PBEsol run on Mg4ZnGa (P4/mmm), (110) slab, slab thickness = 11.5 Å finished: surface energy γ = 0.78 J/m^2
WC run on In3PSb2 (Cm), (010) slab, slab thickness = 13.4 Å (remark: doubtful: it includes the strain energy of another functional's geometry) finished: surface energy γ = 0.51 J/m^2